[r²SCAN] Cu2InAlSe4 (space group I-42m, No. 121) (remark: signs depend on the cell's orientation): piezoelectric stress coefficient e14 = -0.13 C/m2, piezoelectric stress coefficient e36 = -0.04 C/m2
[PBEsol + spin-orbit coupling] ScHfB4 (space group P6/mmm): Drude plasma energy = 5.4 eV, ⟨v_F²⟩^(1/2) = 0.70 ×10⁶ m/s, spin-summed Fermi-level DOS = 0.22 per eV per atom, electron–phonon mass-enhancement parameter λ = 0.24, transport electron-phonon coupling constant = 0.26, energy below which phonons contribute 50% of the transport coupling constant λtr = 62 meV
[r²SCAN] ordered TiGa0.2Al0.8 (space group P4/mmm, No. 123): ρ(300 K) = 18.0 μΩ·cm
[r2SCAN+rVV10] CdSe (space group P6_3/m, No. 176): gravimetric heat capacity at constant volume (298 K) = 0.252 J/(g K)
[r²SCAN] simmonsite (Na2LiAlF6): electronic part of the relative permittivity (εel) = 1.90, ionic dielectric constant ε_ion = 4.99, optical index n = 1.38, birefringence Δn = 0.001, below-gap reflectance = 0.025, electronic polarizability αe = 5.70 Å³ per formula unit
[r2SCAN+U] NiRhF6 (space group R-3, No. 148): local magnetic moment on Ni = 1.76 Bohr magnetons, local magnetic moment on Rh = 0.60 Bohr magnetons, local magnetic moment on F = 0.07 Bohr magnetons
[r²SCAN] Cu2CdSiS4 (space group I-42m): gravimetric heat capacity at constant volume (298 K) = 0.445 J/(g K)
[r2SCAN + spin-orbit coupling] Ag2CdGeTe2Se2 (space group Fmm2), electrons (remark: The undoped crystal's own electrons and holes change the coefficient by 10 μV/K or more up to 10¹⁸ per cm³ at 300 K, up to 10¹⁹ at 600 K and up to 10¹⁹ at 900 K, and the second set's often at heavier doping and lower temperature too. Those values hang on the gap, and on giving electrons and holes the same relaxation time. r2SCAN usually makes a gap too narrow. HSE06 gives these bands a gap of 0.41 eV): maximum PF/τ at 300 K = 2.8 ×10¹⁰ W/(m K² s), maximum PF/τ at 600 K = 10 ×10¹⁰ W/(m K² s), maximum PF/τ at 900 K = 20 ×10¹⁰ W/(m K² s)
[PBEsol on HSE06 bands] ordered Sc0.5Al0.5N (space group Pmc2_1, No. 26), conduction electrons (remark: Along at least one direction, the mobility isn't converged; The power factor isn't converged with the carriers' mesh of wavevectors): conductivity mass (300 K) = 0.80 m_e, multivalley density of states effective mass (300 K) = 0.82 m_e, 300 K effective density of states of the band = 1.9 ×10¹⁹ per cm³, modeled Seebeck coefficient at a carrier concentration of 1 × 10¹⁸ cm⁻³ and 300 K = -460 μV K⁻¹, electronic part of the relative permittivity (εel) = 5.10, static relative permittivity = 11.8
[HSE06 + spin-orbit coupling] Ba2MgC6O6N6 (space group R-3, No. 148), hole transport (remark: The holes are so heavy that they may hop rather than move in bands, which the calculation assumes): maximum PF/τ at 300 K = 12 ×10¹⁰ W/(m K² s), maximum PF/τ at 600 K = 16 ×10¹⁰ W/(m K² s), maximum PF/τ at 900 K = 16 ×10¹⁰ W/(m K² s)
[r2SCAN+U and HSE06] tavorite-type Fe(SO4)F (space group C2/c, No. 15): band center of the strongest IR absorption = 1104 cm-1, maximum IR mode intensity = 1905 km/mol, sum of infrared (IR) band intensities = 6760 km/mol, highest infrared-active longitudinal optical mode frequency = 1266 cm-1
[r²SCAN] Cu3MoO3F3 (space group R3) (remark: signs depend on the cell's orientation): electrooptic constant r33 = 6.64 pm/V, electrooptic constant r13 = 6.53 pm/V, electrooptic constant r51 = 5.12 pm/V, electrooptic constant r22 = -1.53 pm/V, electrooptic constant r41 = 1.32 pm/V, electrooptic constant r11 = 0.73 pm/V
[r²SCAN] SiO2 (space group Cmc2_1, No. 36): dominant Raman mode frequency = 206 cm-1, area fraction of the most intense Raman line in per cent = 22, differential Raman cross section per unit volume of the strongest line = 9.1 ×10⁻⁹ per cm per sr, total Raman efficiency S_tot = 42 ×10⁻⁹ per cm per sr, average electronic dielectric constant = 1.98; vs lab value: SiO2 (amorphous): electronic permittivity = 2.13 (293 K, square of refractive index)
[r2SCAN + spin-orbit coupling] rhombohedral Ca3SiO5 (space group R3m, No. 160), conduction electrons: thermoelectric power at 900 K and a carrier density of 1e+18 cm⁻³ = -546 μV K⁻¹, thermoelectric power at 900 K and a carrier density of 1e+19 cm⁻³ = -349 μV K⁻¹, thermoelectric power at 900 K and a carrier density of 1e+20 cm⁻³ = -165 μV K⁻¹
[r2SCAN + spin-orbit coupling] Ag2CdSnTe2Se2 (space group Fmm2, No. 42), conduction electrons (remark: The undoped crystal's own electrons and holes change the coefficient by 10 μV/K or more up to 10¹⁸ per cm³ at 300 K, up to 10¹⁹ at 600 K and up to 10¹⁹ at 900 K, and the second set's often at heavier doping and lower temperature too. Those values hang on the gap, and on giving electrons and holes the same relaxation time. r2SCAN usually makes a gap too narrow. HSE06 gives these bands a gap of 0.35 eV): largest ratio of power factor to scattering time at 600 K with a thermopower of at least 100 μV/K in magnitude = 6.1 ×10¹⁰ W/(m K² s), largest ratio of power factor to scattering time at 900 K with a thermopower of at least 100 μV/K in magnitude = 16 ×10¹⁰ W/(m K² s)
[HSE06 + spin-orbit coupling] CdZnTeSe (space group R3m, No. 160): Seebeck coefficient at zero doping and 900 K with 1/τ(E) ∝ DOS(E) = -771 μV K⁻¹
[r²SCAN] RuGa2 (space group Fddd, No. 70): pressure coefficient of the highest-frequency mode = 2.6 cm-1/GPa, mode Grüneisen parameter γ of the highest optical phonon = 1.56, smallest Gruneisen parameter of phonon modes at 50 cm-1 and above = 1.22, bulk modulus (K) = 176 GPa
[r2SCAN+rVV10] chalcopyrite In0.5Al0.5As, temp. 600 K: κL = 8.3 W m⁻¹ K⁻¹, lattice contribution to thermal conductivity in the isotopically pure limit = 8.3 W m⁻¹ K⁻¹, lattice thermal conductivity at a grain size of 100 nm = 3.7 W m⁻¹ K⁻¹, thermal diffusivity α (lattice only) = 5.1 mm²/s, constant-volume volumetric heat capacity ρc_v = 1.61 MJ/(m³ K), heat-capacity-weighted anharmonic linewidth (% of frequency) = 1.1
[r²SCAN] Cu2InAlSe2S2 (space group C2, No. 5), temp. 300 K: a-axis phonon thermal conductivity κph = 5.4 W m⁻¹ K⁻¹, b-direction phonon thermal conductivity kph = 4.8 W m⁻¹ K⁻¹, LTC along the c-axis = 5.3 W m⁻¹ K⁻¹
[r2SCAN+rVV10] luzonite-type In0.25Ga0.75As, temp. 300 K: frequency ω at which the normalized cumulative κL reaches 50% = 47 cm-1, frequency ω at which the normalized cumulative κL reaches 90% = 118 cm-1
[r²SCAN] Tl3VO4 (space group Imm2): thin-film piezo coefficient e31f (max.) = 0.54 C/m2, maximum energy harvesting figure of merit = 1.4 GPa
[HSE06 + spin-orbit coupling] Heusler Ru2TiSn (space group Fm-3m, No. 225), conduction electrons: maximum PF/τ at 300 K = 46 ×10¹⁰ W/(m K² s), maximum PF/τ at 600 K = 86 ×10¹⁰ W/(m K² s), maximum PF/τ at 900 K = 110 ×10¹⁰ W/(m K² s)
[r²SCAN] AlAsO4 (space group I-4, No. 82): average on-site IFC (Al) = 455 N/m, average on-site IFC (As) = 873 N/m, average on-site IFC (O) = 335 N/m
[r²SCAN] Ca6PdO8 (space group Fm-3m, No. 225): volume per atom = 14.0 Å³/atom
[r²SCAN] Na4Ga3Si3O12Br sodalite: average on-site IFC (Na) = 54 N/m, average on-site IFC (Ga) = 412 N/m, average on-site IFC (Si) = 747 N/m, average on-site IFC (O) = 326 N/m, average on-site IFC (Br) = 37 N/m
[r2SCAN+U+rVV10 and HSE06] CoC4O4·4H2O (space group C2/c): highest infrared-active longitudinal optical mode frequency = 3695 cm-1
[r²SCAN] Cu2SnSe2S (space group Cmc2_1, No. 36): ⟨ωph⟩ = 152 cm-1, Debye temp. (from avg. phonon frequency) = 292 K, largest phonon band gap = 25 cm-1, vibrational energy at 0 K = 28.3 meV/atom, gravimetric heat capacity at constant volume (298 K) = 0.325 J/(g K)
[HSE06 + spin-orbit coupling] CaZrN2 (space group R-3m, No. 166), conduction electrons: thermoelectric power at 300 K and a carrier density of 1e+18 cm⁻³ = -472 μV K⁻¹, thermoelectric power at 300 K and a carrier density of 1e+19 cm⁻³ = -277 μV K⁻¹, thermoelectric power at 300 K and a carrier density of 1e+20 cm⁻³ = -109 μV K⁻¹, thermoelectric power at 300 K and a carrier density of 1e+21 cm⁻³ = -27 μV K⁻¹
[r2SCAN+rVV10 and r2SCAN] cristobalite-like GeSe2 (space group I-42d, No. 122) (remark: signs depend on the cell's orientation): piezoelectric stress coefficient e14 = -0.05 C/m2, piezoelectric stress coefficient e36 = 0.12 C/m2
[r²SCAN] Ti(PO4)F (space group C2/c, No. 15): average on-site IFC (Ti) = 395 N/m, average on-site IFC (P) = 963 N/m, average on-site IFC (O) = 352 N/m, average on-site IFC (F) = 130 N/m
[HSE06 + spin-orbit coupling] Nb2Rh2GaSb (space group I-42d, No. 122), conduction electrons: thermoelectric power at 600 K and a carrier density of 1e+18 cm⁻³ = -537 μV K⁻¹, thermoelectric power at 600 K and a carrier density of 1e+19 cm⁻³ = -342 μV K⁻¹, thermoelectric power at 600 K and a carrier density of 1e+20 cm⁻³ = -163 μV K⁻¹, thermoelectric power at 600 K and a carrier density of 1e+21 cm⁻³ = -43 μV K⁻¹
[r²SCAN] Mg(HSeO3)2 (space group P21/c): electronic part of the relative permittivity (εel) = 2.92, ionic dielectric constant ε_ion = 2.94, optical index n = 1.71, birefringence Δn = 0.075, below-gap reflectance = 0.068, electronic polarizability αe = 12.4 Å³ per formula unit